Simulation summary

At the HSE06 hybrid DFT level, SrCaIr2Fe2Ge4 in No. 21 shows a magnetic moment of 0.65 μB/atom.